First-principles data

At the G0W0@r²SCAN level, wurtzite LiF shows a theoretical excess of the least direct gap over the band gap by G0W0, before the exciton of 0.00 eV.
According to G0W0@r²SCAN, BaSe in Cmcm has a theoretical excess of the least direct gap over the band gap by G0W0, before the exciton of 0.00 eV.
At the G0W0@r²SCAN level, Sr(SCN)2 in C2/c shows a theoretical excess of the least direct gap over the band gap by G0W0, before the exciton of 0.08 eV.
At the G0W0@r²SCAN level, orthorhombic LiGaS2 shows a theoretical excess of the least direct gap over the band gap by G0W0, before the exciton of 0.00 eV.
According to G0W0@r²SCAN, YH2Cl in Cmcm has a theoretical excess of the least direct gap over the band gap by G0W0, before the exciton of 0.00 eV.
At the G0W0@r²SCAN level, YScH2Br4 in Pm shows a theoretical excess of the least direct gap over the band gap by G0W0, before the exciton of 0.11 eV.
According to G0W0@r²SCAN, olivine-type Mg2SiS4 has a theoretical excess of the least direct gap over the band gap by G0W0, before the exciton of 0.00 eV.
At the G0W0@r²SCAN level, Ca2WPN5 in Cc shows a theoretical excess of the least direct gap over the band gap by G0W0, before the exciton of 0.14 eV.